Calculated properties

- diamond-cubic Ge (Fd-3m), interstitial Si, neutral: PBEsol (remark: from a small supercell, whose images affect the defect strongly; the host's gap nearly or wholly closes in this functional) Si–Ge stretching force constant for the nearest Ge atom 6.9 eV/Å², radial Si–Ge force constant k<sub>r</sub> (2nd closest neighbouring Ge atom) 3.9 eV/Å², k<sub>stretch</sub>(Si–Ge) for the 3rd–4th nearest Ge 3.4 eV/Å², bond-stretching force constant k between Si and its 5th through 7th closest Ge atoms 0.8 eV/Å²
- rutile TiO<sub>2</sub> supercell (8 formula units) with 1 Ta substituting for Ti and 1 N for O, lowest arrangement found, stress-free, space group Cm, the ideal rutile cell's axes a ≤ b: PBEsol (remark: not checked against measurements) a-axis length 4.623 Å, cell parameter along the b axis 4.623 Å, unit cell parameter c 2.967 Å, formula-unit volume 31.71 Å3, maximum absolute deviation of the lattice angles α, β, γ from 90° 0.3 °
- (10-10) 180° domain wall in wurtzite Zn<sub>0.500</sub>Mg<sub>0.500</sub>O, the zigzag inversion boundary IDB*, one random arrangement of 216 sites: r2SCAN+rVV10 unit-cell parameter a in the single-domain state 3.247 Å, c-axis lattice constant of the single-domain state 5.132 Å
- SiCl<sub>2</sub>I<sub>2</sub>* → SiCl<sub>2</sub>I* + I* on the Si/Ti-terminated C54-TiSi<sub>2</sub>(131) surface (lattice parameters a < b < c): rev-vdW-DF2 (remark: it probably has a faster way to split) d<sub>TS</sub>(Si-I), breaking bond 3.26 Å, transition-state imaginary-mode wavenumber with immobile slab atoms, sign dropped 31 1/cm, Bader charge on the adsorbate in the transition state (net) -1.04 e, ZPVE correction to the forward barrier height 0.00 eV
- SiH<sub>2</sub>I<sub>2</sub> adspecies on the Si-terminated (011) surface of PtSi (cell axes b < a < c): RPBE//rev-vdW-DF2 (remark: the same calculation in rev-vdW-DF2 missed its lab check) ΔE<sub>ads</sub> (negative for stable adsorption) 0.29 eV, E<sub>f</sub> [HI(g)/SiH<sub>4</sub>(g)/H<sub>2</sub>(g) reference] -0.94 eV
- ZnSe, F<sub>i</sub> center: DD-RSH-CAM (remark: a lower state may be missing; this method missed its lab check) highest stable charge q 1 e, lowest thermodynamically stable charge state -1 e
- gas-phase ligand exchange Cu(dmap)2 + AlH3 → CuH(dmap) + AlH2(dmap), dmap: 1-dimethylamino-2-propoxide: PW6B95-D3(BJ)//ωB97X-D3(BJ) (remark: not checked against measurements; the saddle lies below the separated products) enthalpy of activation at 298 K (doublet pathway, from separated reactants) -180.5 kJ/mol
- a-InZnO (In:Zn = 2:1), In atom (bonded to 6 O; 2.94 Å from the defect) at interstitial H (charge +1; as a hydroxyl; nearest metals Zn at 2.4 Å, Zn at 2.5 Å, In at 2.6 Å, In at 2.7 Å and In at 2.9 Å): r2SCAN (remark: such values missed their lab check, which had only other elements; a learned potential made the glass) quadrupole coupling constant C_Q of ¹¹⁵In -283 MHz, quadrupole asymmetry parameter η 0.46
- gas-phase dissociation AlMe2(NMe3)⁺ → AlMe2⁺ + NMe3: ωB97M-V//ωB97X-D3(BJ) (remark: not checked against measurements) E<sub>diss</sub> at 0 K 2.48 eV
- aqueous ligand substitution [As(OH)<sub>3</sub>] + H⁺ + Cl⁻ → [AsCl(OH)<sub>2</sub>] + H<sub>2</sub>O: PBE0-D3(BJ)/SMD//B3LYP-D4 with 12 explicit outer waters (remark: not checked against measurements, and ωB97M-V/SMD's mean absolute error on binding constants is 1.8 log units; a structure keeps a stray imaginary mode) log K<sub>eq</sub> at 25 °C -3.2
- extra Ru atom in organosilicate low-k glass (SiCOH) with one methyl group bonded to each Si, charge +2, mean over cells' lowest sites: r2SCAN (remark: the glass is a bond-switching model) Ru Bader charge 1.16 e, total magnetization 1.3 Bohr magnetons
- Si<sub>2</sub>ON<sub>2</sub> (Cmc2<sub>1</sub>), Ru<sub>i</sub> center: r2SCAN with HSE06 band edges (remark: a lower state may be missing; a charge may not be stable; the carriers may be the host's own) lowest thermodynamically stable charge state -3 e
- Al,Ta co-doped antipolar orthorhombic Pbca ZrO<sub>2</sub> with 12.5% Al and 12.5% Ta on the cation sites, stress-free, one quasi-random Zr24Al4Ta4O64 cell: r2SCAN+rVV10 (remark: not checked against measurements) energy above the polar orthorhombic phase (Pca2_1) 25.4 meV per formula unit
- amorphous In-Zn oxide (In:Zn = 1:2), O atom (bonded to 1 In and 4 Zn; to 1 In and 3 Zn without the defect; 3.77 Å from the defect) at interstitial H (charge +1; as a hydroxyl; nearest metals Zn at 2.5 Å, Zn at 2.5 Å, In at 2.7 Å, In at 2.9 Å and Zn at 3.1 Å): LAK on r2SCAN geometries (remark: such values missed their lab check; a learned potential made the glass; includes a lasting rearrangement of the glass) NQCC C_Q for ¹⁷O 1.91 MHz
- monoclinic HfO<sub>2</sub>, Rh<sub>i</sub> center, net spin 1 μB at charge 0 and 0 μB at charge -1: HISS + one-dimensional multiphonon theory with HSE06 coupling (remark: one charge is never the lowest (negative U); a lower electronic state was found; one vibration describes it poorly; such values missed their lab check badly, and real capture can be far faster) direct non-radiative multiphonon capture cross-section for electrons at room temperature, defect initially in charge state 0 2.9e-16 cm²
- YAG (Y<sub>3</sub>Al<sub>5</sub>O<sub>12</sub>) (Ia-3d), Na<sub>Al</sub> center, on the 16a site with 6 O neighbours at a mean 1.92 Å: HSE06 (remark: this charge state isn't settled) Na–O nearest-neighbour bond length for charge +2 2.03 Å, off-center distance of the Na dopant, charge state +2 0.60 Å, Na–O nearest-neighbour bond length for charge 0 2.08 Å, off-center distance of the Na dopant, charge state 0 0.29 Å, Na–O nearest-neighbour bond length for charge -2 2.20 Å, off-center distance of the Na dopant, charge state -2 0.00 Å
- InAs (F-43m) with Ge on 1.56% of the As sites (2.8×10²⁰ cm⁻³), periodic array of neutral dopants, at the undoped r2SCAN+rVV10 lattice, no spin-orbit coupling: TASK on r2SCAN geometries (remark: not checked against measurements) p/N<sub>A</sub> 1
- neutral hydrolysis of the Si–H bond of SiGe in aqueous media (cluster model: Si(GeH<sub>3</sub>)(OH)<sub>2</sub>–H), 3 further explicit waters, in pure water, associative path: r2SCAN-D4/SMD//B3LYP-D4 (remark: this method missed its lab check) largest free energy barrier at 25 °C measured from the reactants or any preceding minimum 74.2 kJ/mol, base-10 logarithm of the per-bond Eyring rate (s⁻¹) in neat water at 25 °C -0.2
- a-InGaO (In:Ga = 1:5), Ga atom (bonded to 5 O; 3.97 Å from the defect) at interstitial H (charge -1; as H on metal; nearest metals Ga at 1.7 Å, Ga at 1.8 Å, Ga at 2.3 Å, Ga at 2.8 Å and In at 3.3 Å): HSE06 on r2SCAN geometries (remark: such values missed their lab check; a learned potential made the glass; usually not the lowest form at this charge) C_Q(⁷¹Ga) -16.1 MHz
- amorphous In-Ga oxide (In:Ga = 1:1), O atom (bonded to 2 In and 1 Ga; 3.19 Å from the defect) at interstitial H (charge -1; as H on metal; nearest metals Ga at 1.7 Å, In at 2.0 Å, Ga at 3.3 Å, In at 3.3 Å and In at 3.4 Å): r2SCAN (remark: such values missed their lab check; a learned potential made the glass; usually not the lowest form at this charge) NQCC C_Q for ¹⁷O 4.46 MHz, quadrupole asymmetry parameter η 0.73
- a-InGaO (In:Ga = 3:1), In atom (bonded to 5 O at 2.04 to 2.25 Å) (the lower in coupling of 2 such), defect-free, quenched sample 1: r2SCAN (remark: such values missed their lab check, which had only other elements; a learned potential made the glass; the sign means little, as η is near 1) quadrupole coupling constant C_Q of ¹¹⁵In 222 MHz, quadrupole asymmetry parameter η 0.97
- InP, Na<sub>In</sub> center, charge -2, no free-carrier scattering, 1e20 defects/cm³, 300 K, relaxation-time approximation: PBEsol (partly with r2SCAN force constants) + T-matrix and Boltzmann transport (remark: the same calculation in r2SCAN missed its lab check on dopants that give free carriers; the defect's scattering is probably a little low) upper cutoff frequency for 50% of the cumulative phonon thermal conductivity 0.85 THz, phonon mean free path ℓ at which the normalised accumulated κ is 50% 450 nm
- rs-Al<sub>0.67</sub>Sc<sub>0.33</sub>N doped with 18.8 cat.% Ca and compensated by V_N on 6.25% of the N sites, stress-free, one quasi-random Al23Sc16Ca9N45 cell: HSE06 on r2SCAN+rVV10 geometries (remark: the same calculation in r2SCAN+rVV10 missed its lab check) energy referenced to the wurtzite polymorph 25.3 meV per formula unit
- non-crystalline InGaZnO<sub>4</sub>, In atom (bonded to 5 O; 3.21 Å from the defect) at interstitial H (charge -1; as a hydroxyl; nearest metals Ga at 2.5 Å, Ga at 2.7 Å, In at 2.7 Å, Zn at 2.7 Å and Ga at 2.8 Å): LAK on r2SCAN geometries (remark: such values missed their lab check, which had only other elements; a learned potential made the glass; it may ionize in a larger cell; metals trap two of the electrons, and in HSE06 such forms are almost never as stable as charge +1; includes a lasting rearrangement of the glass) quadrupole coupling constant C_Q of ¹¹⁵In 255 MHz